DFT results

orthorhombic HfGe₂SiO₈ in Pmmm, orthorhombic; mBJ; theoretical energy gap 3.39 eV
tetragonal YOCl in P4/nmm; LDA; theoretical energy gap 4.70 eV
4H-carborundum in P6₃mc, hexagonal, initial space group P63mc, form 2; PBE; theoretical energy gap 2.47 eV [measured: band gap = 3.28 eV (4H, p-type)]
Al3B5N4P4 in Cm; PBE+D3(BJ); theoretical energy gap 0.00 eV
rhombohedral ordered In₀.₆Ga₀.₄As₀.₂Sb₀.₈ in R3m, rhombohedral, ε_biax = -2.4% in the (0001) plane; PBEsol; theoretical energy gap 0.00 eV
PbSrHf2O6 in Pmm2, +0.75% shear strain between [010] and [100]; PBE; theoretical energy gap 3.33 eV
zincblende zinc(II) sulfide in F4̄3m, cubic, ε_biax = -1% in the (001) plane; PBE0@PBE; theoretical energy gap 4.30 eV [measured: unstrained ZnS (zincblende, F-43m): band gap = 3.68 eV (300 K)]
LiH in Fm-3m; PBEsol; theoretical energy gap 2.72 eV
monoclinic ZrGe₃O₈ in P2/m, monoclinic; HSE03; theoretical energy gap 2.68 eV
orthorhombic tin zinc oxide SnZn₂O₃ in Cmc2₁, orthorhombic; PBE; theoretical energy gap 1.92 eV
tetragonal ordered CdS₀.₄Se₀.₄Te₀.₂ in I4̄m2, tetragonal, ε_biax = -0.75% in the (100) plane; r2SCANh; theoretical energy gap 1.47 eV
lead zinc telluride PbZnTe₂, atomically thin sheet, +1% equibiaxial in-plane strain; PBE0@PBE; theoretical energy gap 2.15 eV
rhombohedral silver(I) nitrate in R3̄c, rhombohedral, keeping the NaNO₃ lattice; LDA; theoretical energy gap 1.42 eV
Na2KS3 in Amm2; HSE06@PBE; theoretical energy gap 2.18 eV
monoclinic potassium gold sulfide KAu₃S₂ in C2/m, monoclinic, ε_biax = -2.25% in the (001) plane; HSE06@PBE; theoretical energy gap 1.95 eV
tetragonal ordered Sc₀.₅In₀.₅N in P4/mmm, tetragonal, uniaxial strain ε = -0.5% along [001]; GW (G0W0@PBE); theoretical energy gap 1.41 eV